Calculated properties

[transition-state theory on optB88-vdW//r2SCAN+rVV10] Si0.5Ge0.5(100):OH,H with OH on Si and H on Ge in each dimer, alternating sides along the row, reaction Ru(tmm)(CO)3 → Ru(tmm)(CO)2* + CO (Ru(tmm)(CO)3 = tricarbonyl(trimethylenemethane)ruthenium), cell footprint 1.22 nm², gas pressure set to 10 Pa (remark: r2SCAN+rVV10 missed its lab check on sticking probabilities; one random arrangement of the alloy; with estimated vibrations): log10 of the rate constant of the reaction from the adsorbed state in s⁻¹ (250 °C) = -2.9
[transition-state theory on optB88-vdW//r2SCAN+rVV10] Cu2O(100) with bridging OH at an areal density of 5.6/nm², standing in for copper's native oxide, reaction O-H* + Ru(EtCp)2 → O-Ru(EtCp)* + EtCpH (Ru(EtCp)2 = bis(ethylcyclopentadienyl)ruthenium), cell footprint 1.43 nm², gas pressure set to 10 Pa (remark: r2SCAN+rVV10 missed its lab check on sticking probabilities): log10 of the rate constant of the reaction from the adsorbed state in s⁻¹ (250 °C) = -6.9
[transition-state theory on HSE06-D3(BJ)//r2SCAN+rVV10] dried a-SiO2 substrate with strained Si exposed at the surface and free OH at 1.4 groups/nm², reaction HfCl4 → HfCl3* + Cl*, cell footprint 1.45 nm², gas pressure set to 10 Pa (remark: r2SCAN+rVV10 missed its lab check on sticking probabilities; one patch of a glass that a learned potential made; other bonds change too; the slab has a lower form; with estimated vibrations): log10 of the rate constant of the reaction from the adsorbed state in s⁻¹ (250 °C) = 2.9
[transition-state theory on optB88-vdW//r2SCAN+rVV10] bare Ru(0001), reaction Ru(tmm)(CO)3 → Ru(tmm)(CO)2* + CO* (Ru(tmm)(CO)3 = tricarbonyl(trimethylenemethane)ruthenium) at a full inhibitor layer of 1-hexene (bound by BuCHCH2 → C6H11* + ½ H2; 4.4 per nm²), less one molecule per cell,, 1.57 nm² cell, gas at 10 Pa (remark: not checked against measurements; from a constrained structure, not a true saddle; other bonds change too; the inhibitors move aside, over an unknown barrier; the top may be a constrained point on the way into the layer; the top may be too high; with estimated vibrations): log10 of the rate constant of the reaction from the adsorbed state in s⁻¹ (250 °C) = -7.6
[transition-state theory on rev-vdW-DF2//r2SCAN+rVV10] bare TiN(100), reaction Mo(CO)6 → Mo(CO)5* + CO* at a full inhibitor layer of butanal (bound by butanal → C4H7O* + ½ H2; 5.6 per nm²), 1.78 nm² cell, gas at 10 Pa (remark: not checked against measurements; from a constrained structure, not a true saddle; with estimated vibrations): log10 of the rate constant of the reaction from the adsorbed state in s⁻¹ (250 °C) = -10.8
[transition-state theory on rev-vdW-DF2//r2SCAN+rVV10] amorphous HfO2 with 6.7 OH/nm², reaction [C2H4S2]H* + HfCl4 → [C2H4S2]HfCl3* + HCl at a full inhibitor layer of 1,2-ethanedithiol (bound by ethanedithiol + OH* → C2H5S2* + H2O; 3.3 per nm²), less one molecule per cell,, cell footprint 1.19 nm², gas pressure set to 10 Pa (remark: not checked against measurements; one patch of a glass that a learned potential made; with estimated vibrations): log10 of the rate constant of the reaction from the adsorbed state in s⁻¹ (250 °C) = 3.1
[transition-state theory on optB88-vdW//r2SCAN+rVV10] amorphous Al2O3 with 7.2 OH per nm², reaction O-[C4H11Si]* + MoO2Cl2 → O-MoOCl2(O[C4H11Si])* at a full inhibitor layer of butylsilane (bound by SiH3(nBu) + H* → SiC4H11* + H2; 2.7 per nm²), less one molecule per cell,, 1.11 nm² cell, gas at 10 Pa (remark: not checked against measurements; an unconfirmed saddle; one patch of a glass that a learned potential made; the slab has a lower form; the top may be a constrained point on the way into the layer; with estimated vibrations): log10 of the rate constant of the reaction from the adsorbed state in s⁻¹ (400 °C) = 7.8
[transition-state theory on rev-vdW-DF2//r2SCAN+rVV10] pristine TiC(100), reaction HfCp(NMe2)3 → Hf(NMe2)3* + C5H5* (HfCp(NMe2)3 = (cyclopentadienyl)tris(dimethylamido)hafnium), cell footprint 1.21 nm², gas pressure set to 10 Pa (remark: this method missed its lab check on sticking probabilities; a higher saddle may lie on the way; a structure isn't fully relaxed; the saddle covers only part of the step; with estimated vibrations): log10 of the rate constant of the reaction from the adsorbed state in s⁻¹ (250 °C) = 2.6